[r²SCAN] low-density non-crystalline InGaZnO4 (mass density 5.24 g/cm³), O atom (bonded to 1 In, 1 Ga and 1 Zn at 1.83 to 2.05 Å), quenched, defect-free, sample ID 8 (remark: such values missed their lab check; a learned potential made the glass): oxygen-17 quadrupolar coupling C_Q = 4.69 MHz, EFG asymmetry parameter η = 0.67